r2SCAN predicts that an O atom (bonded to 1 In and 2 Zn; 3.39 Å from the defect) at an O vacancy holding two H (charge 0; as two H on metals; the missing O was bonded to 2 In and 1 Ga; nearest metals Ga at 1.8 Å, In at 2.1 Å, Zn at 3.0 Å, In at 3.2 Å and Zn at 3.4 Å) in amorphous In-Ga-Zn-O (In:Ga:Zn = 5:1:6) (remark: such values missed their lab check; a learned potential made the glass; includes a lasting rearrangement of the glass) has a nuclear quadrupole coupling constant C_Q of ¹⁷O of 4.48 MHz and an asymmetry parameter of the nuclear quadrupole interaction of 0.37.

rev-vdW-DF2 predicts that SiI3CH3* decomposition to CH3* + SiI3* on an Si-terminated PtSi(011) slab with axes labelled so that b < a < c (remark: this method missed its lab check; only an estimate, as no saddle converged; further bonds break past the saddle) has an activation barrier relative to the adsorbed reactant of 1.44 eV and a transition-state energy referenced to the vapour-phase reactant of 0.75 eV.

HSE06 on r2SCAN+rVV10 geometries gives a freestanding (010)-oriented monoclinic Hf0.5Zr0.5O2 (P21/c) thin film with a thickness of 6 cation layers (Hf planes alternating with Zr planes, H2O coverage: 1 per 27 Å² cell on each face) (remark: not checked against measurements; sensitive to the arrangement of H; the k-mesh can miss a band edge) an electron affinity Eea of the termination with the higher vacuum energy, using the bulk conduction band edge of 2.47 eV and an Eea relative to the bulk conduction-band edge (face with the lower vacuum energy) of 2.24 eV.

r2SCAN predicts that a Zn atom (bonded to 5 O; 3.39 Å from the defect) at an O vacancy (charge +2; the missing O was bonded to 2 Ga and 1 Zn; nearest metals Ga at 2.3 Å, Zn at 2.6 Å, Ga at 3.0 Å, Ga at 3.4 Å and Zn at 3.4 Å) in amorphous InGaZnO4 (remark: not checked against measurements; a learned potential made the glass; without the cell's charged background, about 0.2 eV higher per unit of positive charge; with the core hole its sign may differ) has an initial-state Zn 1s core-level binding energy shift relative to the Zn average in the defect-free film of -0.20 eV and a Zn 1s binding energy shift without final-state effects, relative to the same atom in the absence of the defect of -0.21 eV.

r2SCAN predicts that substitutional La on the Si site (LaSi) in beta-silicon nitride has a shortest La–N separation, defect charge 0 of 2.28 angstrom, a La displacement from the ideal lattice site, charge state 0 of 2.21 angstrom, a shortest La–N separation, defect charge -1 of 2.27 angstrom and a La displacement from the ideal lattice site, charge state -1 of 2.19 angstrom.

HSE06 ΔSCF on r2SCAN geometries gives a N interstitial defect adjacent to a N interstitial defect (N_i–N_i) in silicon (Si) (charge 0, atom: Si with 4 Si at 2.31 to 2.36 Å, 3.3 Å from the defect) (remark: such values missed their lab check; one k-point can split like atoms by about 0.3 eV; the frozen core may make Si's shifts 10 to 20% too large) a Si 2p core-level shift relative to the perfect crystal of -0.23 eV.

r2SCAN predicts that N on O's site in amorphous In-Ga-Zn oxide (In:Ga:Zn = 10:1:1) (charge 0, with N bonded to In at 2.12 Å, In at 2.16 Å, In at 2.19 Å) (remark: a learned potential made the glass) has a Bader charge on that N atom of -1.10 e.

LDA gives rutile TiO2 ((001) film strained 50% of the way to the lattice of RuO2, space group P42/mnm, the ideal rutile cell's axes a ≤ b) (remark: the same calculation in r2SCAN+rVV10 missed its lab check; r2SCAN+rVV10 missed a lab check of how strain shifts anatase's soft mode; undoped rutile TiO2 comes out much too soft) a polar soft-mode frequency ωSM along a of 147 cm⁻¹, a soft-mode wavenumber along b of 147 cm⁻¹, a soft-mode frequency (E ∥ c) of 146 cm⁻¹, a soft-mode fraction of the ionic dielectric constant along a of 0.95, a proportion of the ionic dielectric response along b arising from the soft phonon of 0.95 and a soft-mode dielectric strength normalised to the sum over all polar phonons (E ∥ c) of 1.

optB86b-vdW on r2SCAN geometries predicts that vacancy-mediated Co diffusion in tantalum (Ta) (Im-3m) (on the Ta sublattice, in a pair with one Ta vacancy) (remark: the same calculation in r2SCAN missed its lab check on differences between solutes) has an activation energy of diffusion with equilibrium vacancies of 4.31 eV and an Ea for diffusion at constant cv of 1.13 eV.

B2GP-PLYP-D3(BJ)//ωB97X-D3(BJ) predicts that the gas-phase dissociative ionization e⁻ + CoH2Cl → CoH2 + Cl⁺ + 2 e⁻ (remark: not checked against measurements; a ground state's spin is unsure; a species has a lower, rearranged form) has a thermochemical reaction threshold ΔE(0 K) of 15.36 eV.

optB88-vdW//rev-vdW-DF2 predicts that bond cleavage in MoO2(NH3)Cl* yielding MoO2(NH3)* and Cl* on the Mo/N-terminated (001) facet of β-phase Mo2N (remark: this method puts whole depositions too far uphill) has a reaction energy for separately adsorbed reactants and products of -0.25 eV.

optB88-vdW//rev-vdW-DF2 predicts that the elementary step CH3CC* + * → CH2CC* + H* on CoSi2(111) with Si termination (remark: the same calculation in rev-vdW-DF2 missed its lab check) has an activation barrier relative to the adsorbed reactant of 1.52 eV.

PBE0-D3(BJ) gives the gas-phase reaction ZrCpH3 → ZrCpH2 + H a Zr-H bond distance to the departing ligand in the reactant complex of 1.865 angstrom, a summed Wiberg-Mayer bond order to the departing ligand of 0.85, a relaxed force constant of the cleaved bond, before cleavage of 150 N/m, a q_Bader(leaving ligand) in the reactant of -0.56 e and an electronic dissociation energy to frozen fragments of 312 kJ/mol.

r2SCAN gives V_O–2F complex near the interface of a-HfO2 on a-SiO2 (1.2 Å into the a-HfO2 from interface 1) (remark: one site in one model; a nearby site is lower; a lower state of another sort isn't counted; a lower structure may be missing; includes a wider rearrangement of the stack; not checked against measurements) an E_bind(2 F) referenced to free atoms, positive for binding, at EF = EV of a-HfO2 of 6.48 eV and a total detachment energy of 2 F to free atoms, Fermi level at midgap of amorphous HfO2 of 10.93 eV.

ωB97M-V/SMD//B3LYP-D4 with no outer waters gives the aqueous conversion of [Ti(HCO3)(OH)3(H2O)2] (distorted octahedral, singlet, ligand bound by 1 O, protonated at O) to [TiO(HCO3)(OH)(H2O)2] (square pyramidal, singlet, ligand bound by 1 O, protonated at O) (balanced by liquid water; ligand, in any protonation state: carbonate) (remark: not checked against measurements) a standard ΔG at 25 °C of 11.0 kJ/mol.

r2SCAN+rVV10 gives tetragonal Hf0.5Zr0.5O2 (P42/nmc) whose cation sites are 6.25% La and 6.25% Sc and whose O sites are 3.12% vacant for charge compensation (zero pressure, one Hf14Zr14La2Sc2O62 SQS) (remark: not checked against measurements; the tetragonal cell is distorted, and is tetragonal only on average) a polycrystalline bulk modulus in the Hill approximation of 196 GPa and a shear modulus (Voigt–Reuss–Hill average) of 75 GPa.